Computed values

| Compound | System | Functional | Remark | +1/0 trap level above the valence band edge of 4H-SiC [eV] | 0/-1 trap level above the valence band edge of 4H-SiC [eV] |
|---|---|---|---|---|---|
| regular C-C bond with added N near the interface of SiO<sub>2</sub> on the polar faces of 4H-SiC (model 4) | 1.1 Å into the 4H-SiC from interface 1, the Si face, (0001), of 4H-SiC against SiO2 | HISS | one site in one model; the passivant doesn't stay bonded at the defect; the defect moves or rebonds away from this site; includes a wider rearrangement of the stack; the same calculation in HSE06 missed its lab check | 1.73 | 3.36 |